First-principles data

Compound  Space group  System  Functional  Remark  Result
CrSnO4  I-4m2  -  DFT (PBEsol)  -  density of states within about 0.2 eV of the Fermi level 0.237 states/eV per atom; spin polarisation near the Fermi level 99.95 %; shear modulus (Hill average) 44.71 GPa; Young's modulus (Hill average) 124.2 GPa; elastic constant C11 296.5 GPa; elastic constant C12 147.1 GPa
BaIrGe  P4/nmm  (100) surface, 8.4 Å film  r2SCAN+SOC  doubtful  density of states within about 0.2 eV of the Fermi level 0.447 states/eV per atom
tetragonal W₄Rh₅Zn(101) surface  P4/mmm  film thickness 10.9 Å  AM05  -  density of states within about 0.2 eV of the Fermi level 0.712 states/eV per atom
quaternary Heusler MnRhCoSn(110) surface  F4̄3m  film thickness 4.3 Å  DFT (r2SCAN)  -  density of states within about 0.2 eV of the Fermi level 0.594 states/eV per atom; spin polarisation near the Fermi level -8.22 %; largest spin moment on one atom 4.056 μB
rhombohedral AuSn₂Bi  R3̄m  -  rMS-RPBEl  -  density of states within about 0.2 eV of the Fermi level 0.509 states/eV per atom; mean Fermi velocity 9.359 10⁵ m/s
NpB12  Fm-3m  (001) surface, 7.4 Å film  DFT (LDA)  -  density of states within about 0.2 eV of the Fermi level 0.653 states/eV per atom; spin polarisation near the Fermi level 34.11 %; largest spin moment on one atom 2.491 μB
ScPd2Cu  I4/mmm  (100) surface, 4.0 Å film  r2SCAN+SOC  -  density of states within about 0.2 eV of the Fermi level 0.583 states/eV per atom
tetragonal ordered W₀.₅Mo₀.₅(100) surface  P4/nmm  film thickness 6.7 Å  HSE12s  -  density of states within about 0.2 eV of the Fermi level 0.625 states/eV per atom